{"formula": "Sr2GeTe2F2", "sg": "P-4m2", "xc": "rSCAN", "remark": "doubtful: it includes the strain energy of another functional's geometry", "heat of formation [eV atom⁻¹]": -2.30}
{"formula": "RaMgPH", "sg": "P3m1", "case": "+1% biaxial strain in the (0001) plane", "xc": "GGA-PBEsol", "remark": "without LO-TO splitting", "highest Γ-point phonon frequency [cm⁻¹]": 917}
{"formula": "cubic VAg3", "sg": "Pm-3m", "xc": "r2SCAN+rVV10", "heat of formation [eV atom⁻¹]": 0.27}
{"formula": "rhombohedral SrNiZn2", "sg": "R3m", "xc": "HSE", "electronic density of states near the Fermi level (within about 0.2 eV) [states/eV per atom]": 0.432, "mean magnitude of the group velocity on the Fermi surface [10⁵ m/s]": 7.035}
{"formula": "La2YSnN", "sg": "P4/mmm", "xc": "r²SCAN", "unit cell dimension a [Å]": 5.113, "lattice constant c [Å]": 4.832, "ρ [g/cm3]": 6.566, "mean distance to the closest neighbouring atom [Å]": 2.693}
{"formula": "NaY2AgSe4", "sg": "P2/m", "case": "at 3 GPa", "xc": "GGA-PBEsol", "remark": "without LO-TO splitting", "highest Γ-point phonon frequency [cm⁻¹]": 227}
{"formula": "triclinic YSc3S8", "sg": "P1", "xc": "r²SCAN", "cell volume per atom [Å³ per atom]": 20.5}
{"formula": "tetragonal Li3UO4", "sg": "I4/mmm", "case": "uniaxially strained by +1% along [100]", "xc": "GGA-PBEsol", "magnetization M [μB/atom]": 0.12}